Simulation summary

SmNd$_2$Rb$_3$Te$_6$ (space group C2/m) by HSE (remark: 4f levels left out) => calculated least direct gap 2.48 eV, calculated band gap with spin-orbit coupling 1.61 eV, calculated least direct gap with spin-orbit coupling 2.36 eV
CoNSe (space group C2/m) by HSE => calculated least direct gap 1.39 eV